Computed values

Calculations on the band of the Si-O stretch of OH bonded to In and Si (mixed with the motion of the slab's own bonds; one mode per cell) at the reacting site after the step O-H* + InMe3 → O-InMe2* + CH4 on OH-terminated α-cristobalite SiO$_{2}$(101) with 4.9 single Si-OH groups per nm² (1.6 nm² supercell) with PBEsol (remark: the product may have lower forms) yield a mean length of the stretching bonds of 1.667 Å.
Calculations on an O atom (bonded to 2 In and 2 Zn; 3.78 Å from the defect) at an O vacancy holding one H (charge +1; as H on metal; the missing O was bonded to 1 In, 1 Ga and 1 Zn; nearest metals Ga at 2.0 Å, In at 2.3 Å, Zn at 2.5 Å, Ga at 2.8 Å and Ga at 3.2 Å) in amorphous InGaZnO$_{4}$ with r2SCAN (remark: not checked against measurements; a learned potential made the glass; without the cell's charged background, about 0.2 eV higher per unit of positive charge; with the core hole its sign may differ) yield an initial-state O 1s binding-energy shift (relative to its element's mean in the defect-free film) of 0.33 eV and an initial-state O 1s binding-energy shift (relative to the same atom without the defect) of 0.19 eV.